DFT results

BNH (Cmcm); r2SCAN+rVV10; theoretical density 1.61 g/cm³; energy relative to competing phases 97 meV/atom; cohesion energy 5.32 eV atom⁻¹
ZnBeS₂ (Pmm2), (100)-oriented surface; r²SCAN; surface energy per unit area 0.57 J/m^2